CHOH adsorbed on Si-terminated ZrSi2(021) (axes c < a < b) / rev-vdW-DF2 / shortest bond from adsorbate C to surface Si 1.82 Å / shortest bond from adsorbate C to surface Zr 2.38 Å / shortest bond from adsorbate O to surface Zr 2.42 Å / C-H bond length within the adsorbate 1.09 Å / C-O bond length within the adsorbate 1.41 Å / O-H bond length within the adsorbate 0.99 Å
CHNH adsorbed on Ni/Si-terminated NiSi(010) (axes b < a < c) / rev-vdW-DF2 / shortest bond from adsorbate C to surface Si 1.87 Å / shortest bond from adsorbate C to surface Ni 2.20 Å / shortest bond from adsorbate N to surface Si 1.77 Å / C-H bond length within the adsorbate 1.10 Å / C-N bond length within the adsorbate 1.38 Å / N-H bond length within the adsorbate 1.02 Å
CH3CNCH2 adsorbed on CoSi2(110) exposing both Co and Si atoms / rev-vdW-DF2 / shortest bond from adsorbate C to surface Si 1.99 Å / shortest bond from adsorbate N to surface Si 1.79 Å / shortest bond from adsorbate C to surface Co 1.92 Å / C-H bond length within the adsorbate 1.10 Å / longest C-N bond length within the adsorbate 1.45 Å / C-C bond length within the adsorbate 1.50 Å
C2H5 adsorbed on the (10-12) facet of NbSi2 with Si as the terminating layer / rev-vdW-DF2 / shortest bond from adsorbate C to surface Si 1.93 Å / shortest bond from adsorbate C to surface Nb 2.70 Å / shortest bond from adsorbate H to surface Nb 2.15 Å / longest C-H bond length within the adsorbate 1.14 Å / C-C bond length within the adsorbate 1.54 Å
CNH2 adsorbed on the (10-12) facet of TaSi2 with Si as the terminating layer / rev-vdW-DF2 (remark: the surface itself rearranges) / shortest bond from adsorbate C to surface Si 1.85 Å / shortest bond from adsorbate C to surface Ta 2.17 Å / shortest bond from adsorbate N to surface Ta 2.33 Å / C-N bond length within the adsorbate 1.41 Å / N-H bond length within the adsorbate 1.02 Å
Si-terminated hexagonal MoSi2(10-11) with adsorbed CH2CHCHCH / rev-vdW-DF2 / shortest bond from adsorbate C to surface Si 1.89 Å / shortest bond from adsorbate C to surface Mo 2.31 Å / longest C-H bond length within the adsorbate 1.11 Å / longest C-C bond length within the adsorbate 1.53 Å
CH2NC(CH2)N adsorbed on the (111) facet of NiSi2 with Si as the terminating layer / rev-vdW-DF2 / shortest bond from adsorbate C to surface Si 1.94 Å / shortest bond from adsorbate N to surface Si 1.70 Å / shortest bond from adsorbate N to surface Ni 2.10 Å / longest C-H bond length within the adsorbate 1.11 Å / longest C-N bond length within the adsorbate 1.42 Å / C-C bond length within the adsorbate 1.50 Å
CCHC adsorbed on Si-terminated HfSi(210) (axes b < c < a) / rev-vdW-DF2 / shortest bond from adsorbate C to surface Si 1.91 Å / shortest bond from adsorbate C to surface Hf 2.15 Å / longest C-C bond length within the adsorbate 1.44 Å / C-H bond length within the adsorbate 1.10 Å